Computed values

## elemental rhodium in Fm-3m, cubic, Cu solute atom at the (111) surface, close-packed B step (triangular riser) of the non-reconstructed (332) vicinal face, 12.3 Å terrace width, Cu line density 1 per 8.0 Å of step, reference state: Cu dopant in a topmost-layer Rh site midway across the terrace
DFT (PBEsol) results
remark: not checked against measurements
site energy (in place of a step-edge Rh atom): -0.26 eV
site energy (in place of a top-layer Rh atom at the step's foot): 0.34 eV
site energy (attached to the step as an adatom, with the extra Rh atom at the bulk's energy): -0.05 eV
site energy (as an adatom on the terrace, with the extra Rh atom at the bulk's energy): 0.67 eV

## aluminium antimonide in F-43m, cubic, O_Sb at the ISF on the (111) plane, q = +1, with respect to the same defect in the bulk on the polar fault's low-energy side
r2SCAN (VASP) results
remark: not checked against measurements; uncertain by about 0.005 eV from the potential step across the fault
site energy (0.5 Å from the fault's middle towards the anion face, in hexagonal stacking): -0.029 eV
site energy (3.1 Å from the fault's middle towards the cation face, in hexagonal stacking): -0.038 eV
site energy (4.0 Å from the fault's middle towards the anion face, in cubic stacking): 0.029 eV
site energy (11.2 Å from the fault's middle towards the anion face, in cubic stacking): 0.007 eV